Calculated properties

At the r2SCAN level, SrIr2GaGe (space group P4/nmm) shows an avg. Bader charge (Sr) of 1.41 e, an avg. Bader charge (Ir) of -1.10 e, an avg. Bader charge (Ga) of 0.50 e and an avg. Bader charge (Ge) of 0.29 e. At the r2SCAN level, SSi₂Ti₆ (space group P6̄2m) shows an avg. Bader charge (Ti) of 1.00 e, an avg. Bader charge (Si) of -2.01 e and an avg. Bader charge (S) of -1.97 e.